First-principles data

formula  symmetry  case  method  remark  Bi 4f binding energy minus that of bismuth substituting for germanium in charge state +1 [eV]  initial-state contribution to the Bi 4f core-level shift relative to substitutional Bi on the Ge site in charge state +1 [eV]  Bi 4f XPS shift due to final-state effects (referenced to bismuth substituting for germanium in the +1 charge state) [eV]
diamond-cubic Ge  Fd-3m  sulfur substitutional next to a bismuth substitutional, at the measured lattice, charge +1, atom: Bi with 3 Ge at 2.69 Å and 1 S at 3.22 Å, part of the defect  r2SCAN ΔSCF  such values missed their lab check, which had only other elements; one k-point can split like atoms by about 0.3 eV; the frozen core may make Bi's shifts too large  -0.61  -0.64  0.03